First-principles data

compound  case  theory  remark  quadrupole coupling C_Q of ⁶⁷Zn [MHz]  field-gradient asymmetry η
InGaZnO4 (amorphous, quench rate = 3 K/ps)  Zn atom (bonded to 5 O; to 4 O without the defect; 2.53 Å from the defect) at interstitial H (charge +1; as a hydroxyl; nearest metals Zn at 2.4 Å, Zn at 2.5 Å, In at 2.6 Å, In at 2.8 Å and Ga at 3.3 Å)  r2SCAN  such values missed their lab check; a learned potential made the glass; the sign means little, as η is near 1  -5.0  0.96